Task: estimate the r2SCAN+rVV10 result for Bi2Sb (C2/m).
Answer: net spin moment 0.00 μB/atom

Q: What does r2SCAN+rVV10 give for Ni2TeS2 (P-3)?
A: The largest local moment is 0.28 μB, the saturation magnetic polarisation J_s is 0.03 T and the magnitude of the spin polarization at the Fermi level is 39 %.

Task: estimate the r2SCAN+rVV10 result for AlSnTaO6 (P21212).
Answer: crystallographic density D_x 7.36 g cm⁻³, formation energy with respect to competing phases 8 meV/atom and cohesive energy (E_coh) 6.45 eV per atom

Q: What does DFT-r2SCAN give for Ru3IrO8 (Immm)?
A: The largest local moment is 0.66 μB, the saturation magnetic polarisation J_s is 0.05 T, the magnitude of the spin polarization at the Fermi level is 6 % and the energetic preference for ferromagnetism over the lowest-lying alternative ordering is -11 meV per magnetic atom.

Q: What does r2SCAN+rVV10 give for IrInCoS4 (C2/m)?
A: The calculated minimum direct band gap is 0.92 eV.

Q: What does r2SCAN+rVV10 give for Bi4Al3Ta3 (C2/m)?
A: The net spin moment is 0.00 μB/atom.

Q: What does r2SCAN+rVV10 give for Au3CuAg12Te6S2 (R32)?
A: The heat of formation is -0.08 eV per atom.

Task: estimate the DFT-r2SCAN result for ZrSr3Se5 (Fmmm).
Answer: net spin moment 0.00 μB/atom

Q: What does DFT-r2SCAN give for PtGe (P2_13)?
A: The calculated electronic band gap is 0.00 eV.
Measurements on PtGe (phase not stated) find a band gap of 0 eV (a metal, no gap).

Q: What does r2SCAN+rVV10 give for MgTaSbO6 (Pna21)?
A: The net spin moment is 0.00 μB/atom.

Q: What does DFT-r2SCAN give for Nb7Ge (F4_132)?
A: The atomic volume is 17.7 Å³/atom.

Q: What does PET-OMat, harmonic, on a structure that the potential relaxed and DFT didn't give for ZrNi3O5 (Pc)?
A: The MLIP-predicted lowest ω_opt(Γ) (< 0 if imaginary) is 46 cm-1, the highest Γ-point phonon frequency without LO-TO splitting (machine-learning potential) is 752 cm-1, the lowest phonon frequency at cell-doubling wavevectors from a machine-learning potential (negative if imaginary) is 22 cm-1, the largest imaginary phonon frequency from a machine-learning potential (given as negative, 0 if none) is 0 cm-1, the phonon ω_max (MLIP) is 752 cm-1 and the first moment of the normalised phonon DOS from a machine-learned potential is 317 cm-1.

Q: What does DFT-r2SCAN give for Sn4Pd3Fe2Ti4 (P4_2/nmc) (remark: the magnetic order is undecided)?
A: The net spin moment is 0.00 μB/atom.

Q: What does DFT-r2SCAN give for Zn4CO (P1)?
A: The crystallographic density D_x is 6.02 g cm⁻³, the formation energy with respect to competing phases is 85 meV/atom, the cohesive energy (E_coh) is 3.18 eV per atom and the density of states at the Fermi level is 0.12 per eV per atom.

Task: estimate the PBEsol+DMFT at 600 K with a fixed double counting, paramagnetic result for L10 AlMn (double counting: fixed, bands: pbesol, kelvin: 600).
Answer: DMFT gap in the paramagnetic phase 0.0 eV, largest persistent on-site moment along one axis in the paramagnetic DMFT solution 2.60 μB and largest instantaneous local magnetic moment along one axis from DMFT 2.99 μB

Task: estimate the DFT-r2SCAN result for NbNi2Si (Pm).
Answer: atomic volume 12.6 Å³/atom

Q: What does r2SCAN+Gutzwiller give for Mn2TiSn (Fm-3m)?
A: The m*/m_band (Gutzwiller approximation) is 1.25 and the Gutzwiller rms local moment √⟨m_z²⟩ at the most magnetic site is 1.89 μB.

Task: estimate the r2SCAN+rVV10 result for AgAl2SbSe2 (I-4m2).
Answer: heat of formation -0.48 eV per atom

Q: What does r2SCAN+U give for Mn3SrO4 (C2/m)?
A: The largest local moment is 4.24 μB, the saturation magnetic polarisation J_s is 0.00 T and the energetic preference for ferromagnetism over the lowest-lying alternative ordering is -70 meV per magnetic atom.

Q: What does DFT-r2SCAN give for RuGa2O6 (P4_2/mnm)?
A: The atomic volume is 10.2 Å³/atom.

Task: estimate the DFT-r2SCAN result for NbSc3N4 (R-3m).
Answer: heat of formation -2.03 eV per atom

Q: What does r2SCAN+rVV10 give for Si2CO2 (I4_1/amd)?
A: The crystallographic density D_x is 3.03 g cm⁻³, the formation energy with respect to competing phases is 242 meV/atom and the cohesive energy (E_coh) is 6.33 eV per atom.

Q: What does DFT-r2SCAN give for the (310) surface of Li14MgF16 (I4/mmm)?
A: The surface formation energy is 0.65 J/m².

Q: What does DFT-r2SCAN give for Pd2Lu (Fd-3m)?
A: The crystallographic density D_x is 11.91 g cm⁻³, the cohesive energy (E_coh) is 4.98 eV per atom and the density of states at the Fermi level is 0.465 per eV per atom.

Task: estimate the DFT-r2SCAN result for FeCr2P3(010) (Pnma).
Answer: surface formation energy 1.68 J/m²

Q: What does DFT-r2SCAN give for Tc2HfO6 (C2/m)?
A: The modulus of rigidity is 114 GPa and the elastic modulus (E) is 293 GPa.

Task: estimate the DFT-r2SCAN result for Al2CoSi (Pnma).
Answer: atomic volume 13.5 Å³/atom

Task: estimate the DFT-r2SCAN result for TiCr3FeTe6 (R3).
Answer: μ0H_a (r2SCAN, self-consistent) 3.2 T, κ (magnetic hardness, r2SCAN, self-consistent) 2.14, upper bound on (BH)_max from self-consistent r2SCAN 25 kJ/m³ and magnetisation μ_0M computed with the r²SCAN functional 0.35 T

Task: estimate the the RPA on the bulk modulus (on r2SCAN's orbitals) result for In3Ir12TaB2 (P-4m2).
Answer: B_RPA 273 GPa

Task: estimate the vdW-DF-cx result for Ge4Te3S (R3m).
Answer: net spin moment 0.00 μB/atom

Task: estimate the DFT-r2SCAN result for ZnBaSb2Te5(023) (Cmcm).
Answer: surface formation energy 0.22 J/m²

Q: What does DFT-r2SCAN give for C40 VSi2 (P6_222) (remark: the magnetic order is undecided)?
A: The largest local moment is 0.18 μB, the saturation magnetic polarisation J_s is 0.06 T, the magnitude of the spin polarization at the Fermi level is 16 % and the energetic preference for ferromagnetism over the lowest-lying alternative ordering is 1 meV per magnetic atom.